Within r2SCAN meta-GGA, Si at the Σ7 (321)[-111] symmetric tilt grain boundary in bcc W (lowest-energy interstitial site, one solute atom per 0.94 nm²) (remark: this method missed its lab check) is found to have an E_seg vs. substitutional solute in bulk W (E_seg < 0: segregation favored) of -0.91 eV. Within r2SCAN meta-GGA, P at the coincidence-site interface joining W(001) to TiN(001) (preferred interstitial site, one solute in every 0.80 nm², 8:9 surface cells coincident, 45° twist, TiN lattice strained by -0.2% and -0.2%) (remark: not checked against measurements; an idealized interface, with no sites tried inside the TiN) is found to have an E_seg vs. substitutional solute in bulk W (E_seg < 0: segregation favored) of -3.25 eV.